Hf(HCl)CpNCl adsorbed on Hf/N-terminated HfN(100) by rev-vdW-DF2 (remark: some starts fell apart, so it may be short-lived) → closest Hf(ads)–N(surf) contact 2.16 Å, shortest bond from adsorbate Hf to surface Hf 3.00 Å, closest C(ads)–Hf(surf) contact 2.36 Å, closest Cl(ads)–Hf(surf) contact 2.68 Å, closest N(ads)–Hf(surf) contact 1.97 Å, maximum Hf–C bond distance in the adsorbate 2.42 Å